Task: estimate the rev-vdW-DF2 result for an ordered monolayer of the carboxylic acid C7H6O2 (R-COOH → RCOO* + ½ H2, R = phenyl) on bare θ-TaN(0001), Ta termination (molecules packed at 3.84 per nm², 2 to a cell) (remark: this kind of calculation missed its lab check; such tilts were far too large; a carboxylate has bent over, and binds through its carbon too; a ring has leant over, and binds through its carbons).
Answer: average inclination of the tails to the substrate normal 40.5 °

Q: What does rev-vdW-DF2 give for an ordered monolayer of the amine C8H19N (R-NH2 → RNH2*, R = octyl) on bare hexagonal La2O3(0001) (3.74 molecules per nm², 2 per cell) (remark: this kind of calculation missed its lab check; such tilts were far too large)?
A: The average inclination of the tails to the substrate normal is 53 °.

Q: What does rev-vdW-DF2 give for an ordered monolayer of the phosphonic acid C11H25O3P (R-PO(OH)2 → RPO3H* + ½ H2, R = undecyl) on clean Al(111) (molecules packed at 4.15 per nm², 2 to a cell) (remark: this kind of calculation missed its lab check; such tilts were far too large)?
A: The average inclination of the tails to the substrate normal is 42 °.

Q: What does rev-vdW-DF2 give for an ordered monolayer of the phosphonic acid C6H7O3P (R-PO(OH)2 → RPO3H* + H*, R = phenyl, H* on a surface anion) on bare tetragonal SrTiO3(001), TiO2-ended (molecules packed at 4.95 per nm², 3 to a cell) (remark: this kind of calculation missed its lab check; such tilts were far too large; not every molecule is bonded to the surface; protons moved, so the layer isn't quite the equation's product)?
A: The average inclination of the tails to the substrate normal is 9.3 °.

Task: estimate the rev-vdW-DF2 result for an ordered monolayer of the carboxylic acid C8H8O2 (R-COOH → RCOO* + ½ H2, R = benzyl) on clean Ru(0001) (molecules packed at 4.54 per nm², 2 to a cell) (remark: this kind of calculation missed its lab check; such tilts were far too large).
Answer: average inclination of the tails to the substrate normal 55.5 °

Task: estimate the rev-vdW-DF2 result for an ordered monolayer of the sulfonic acid C6H6O3S (R-SO3H → RSO3* + H*, R = phenyl, H* on a surface anion) on bare rutile GeO2(110) (molecules packed at 4.2 per nm², 3 to a cell) (remark: this kind of calculation missed its lab check; sensitive to the slab's thickness; such tilts were far too large; not every molecule is bonded to the surface; protons moved, so the layer isn't quite the equation's product).
Answer: average inclination of the tails to the substrate normal 36 °

Q: What does rev-vdW-DF2 give for an ordered monolayer of the sulfonic acid C6H6O3S (R-SO3H → RSO3* + ½ H2, R = phenyl) on clean Ta(110) (molecules packed at 4.35 per nm², 2 to a cell) (remark: this kind of calculation missed its lab check; such tilts were far too large)?
A: The average inclination of the tails to the substrate normal is 4 °.

Task: estimate the rev-vdW-DF2 result for an ordered monolayer of the phosphonic acid C6H7O3P (R-PO(OH)2 → RPO3H* + ½ H2, R = phenyl) on bare TiC(100) surface (molecules packed at 4.29 per nm², 2 to a cell) (remark: this kind of calculation missed its lab check; such tilts were far too large).
Answer: average inclination of the tails to the substrate normal 33 °

Task: estimate the rev-vdW-DF2 result for an ordered monolayer of the silanetriol C18H40O3Si (O-H* + R-Si(OH)3 → O-Si(OH)2R* + H2O, R = octadecyl) on hydroxyl-terminated monoclinic HfO2(-111) (2.3 terminal + 2.3 bridging OH per nm²) (molecules packed at 4.58 per nm², 2 to a cell) (remark: this kind of calculation missed its lab check; such tilts were far too large; the silanes aren't cross-linked).
Answer: average inclination of the tails to the substrate normal 40 °

Q: What does rev-vdW-DF2 give for an ordered monolayer of the alkyne C6H10 (R-C≡CH → RCC* + ½ H2, R = butyl) on clean Au(111) (molecules packed at 3.92 per nm², 2 to a cell) (remark: this kind of calculation missed its lab check; such tilts were far too large; without the herringbone reconstruction)?
A: The average inclination of the tails to the substrate normal is 64 °.

Q: What does rev-vdW-DF2 give for an ordered monolayer of the carboxylic acid C12H24O2 (R-COOH → RCOO* + H*, R = undecyl, H* on a surface anion) on bare rutile TiO2(110) (molecules packed at 5.23 per nm², 2 to a cell) (remark: this kind of calculation missed its lab check; sensitive to the slab's thickness; such tilts were far too large; not every molecule is bonded to the surface; protons moved, so the layer isn't quite the equation's product)?
A: The average inclination of the tails to the substrate normal is 26 °.

Task: estimate the rev-vdW-DF2 result for an ordered monolayer of the sulfonic acid C6H6O3S (R-SO3H → RSO3* + ½ H2, R = phenyl) on bare Ir(111) (4.49 molecules per nm², 2 per cell) (remark: this kind of calculation missed its lab check; such tilts were far too large).
Answer: average inclination of the tails to the substrate normal 0.5 °

Q: What does rev-vdW-DF2 give for an ordered monolayer of the carboxylic acid C7H6O2 (R-COOH → RCOO* + H*, R = phenyl, H* on a surface anion) on bare MgO(100) surface (molecules packed at 3.25 per nm², 2 to a cell) (remark: this kind of calculation missed its lab check; such tilts were far too large)?
A: The average inclination of the tails to the substrate normal is 41 °.

Q: What does rev-vdW-DF2 give for an ordered monolayer of the phosphonic acid C6H7O3P (R-PO(OH)2 → RPO3* + H2, R = phenyl) on clean Ag(111) (molecules packed at 3.97 per nm², 2 to a cell) (remark: this kind of calculation missed its lab check; such tilts were far too large)?
A: The average inclination of the tails to the substrate normal is 7.5 °.

Task: estimate the rev-vdW-DF2 result for an ordered monolayer of the alkyne C6H10 (C-H* + R-C≡CH → C-CH=CHR*, R = butyl) on H-terminated diamond(111), with one H on each top C atom (molecules packed at 5.21 per nm², 2 to a cell) (remark: this kind of calculation missed its lab check; such tilts were far too large).
Answer: average inclination of the tails to the substrate normal 27.5 °

Q: What does rev-vdW-DF2 give for an ordered monolayer of the amine C8H19N (R-NH2 → RNH2*, R = octyl) on clean Rh(111) (molecules packed at 4.6 per nm², 2 to a cell) (remark: this kind of calculation missed its lab check; such tilts were far too large)?
A: The average inclination of the tails to the substrate normal is 37.5 °.

Q: What does rev-vdW-DF2 give for an ordered monolayer of the carboxylic acid C13H10O2 (R-COOH → RCOO* + H*, R = biphenyl-4-yl, H* on a surface anion) on clean wz-ZnO(10-10) surface (molecules packed at 2.39 per nm², 2 to a cell) (remark: this kind of calculation missed its lab check; such tilts were far too large)?
A: The average inclination of the tails to the substrate normal is 61 °.

Task: estimate the rev-vdW-DF2 result for an ordered monolayer of the alcohol C8H18O (R-OH → RO* + H*, R = octyl, H* on a surface anion) on bare RuO2(110) (3.4 molecules per nm², 2 per cell) (remark: this kind of calculation missed its lab check; r2SCAN+rVV10's magnetism here may be an artefact; such tilts were far too large; without spin, though the layer may be magnetic).
Answer: average inclination of the tails to the substrate normal 51.5 °

Q: What does rev-vdW-DF2 give for an ordered monolayer of the amine C12H27N (R-NH2 → RNH2*, R = dodecyl) on bare RuAl(110) surface (molecules packed at 5.32 per nm², 2 to a cell) (remark: this kind of calculation missed its lab check; r2SCAN+rVV10's magnetism here may be an artefact; such tilts were far too large)?
A: The average inclination of the tails to the substrate normal is 25 °.